DFT results

Calculations on K$_{4}$Y$_{3}$NpS$_{8}$ (space group R-3m) with r²SCAN+rVV10 yield a Np spin moment magnitude (with SOC) of 3.49 Bohr magnetons and a total m$_{s}$ (with SOC) of 3.86 μB per formula unit.
Calculations on NH$_{4}$HCO$_{2}$ (space group Pc) with r²SCAN+rVV10 yield an average electron effective mass of 2.00 m_0.
Calculations on V$_{12}$RuGe$_{3}$ (space group Pmmm) with r2SCAN meta-GGA yield a 400–700 nm absorption cross section per volume of a sphere in water in the small-particle limit of 11 μm²/μm³ and a 700–1350 nm absorption cross section per volume of a sphere in water in the small-particle limit of 3.0 μm²/μm³.
Calculations on La$_{2}$Mg$_{3}$Cu$_{2}$ (space group C2/m) with r2SCAN meta-GGA yield a size of the Cu NMR quadrupolar coupling C$_{Q}$ of 31.4 MHz and a highest zero-field quadrupole resonance frequency of the Cu nuclei of 16.1 MHz.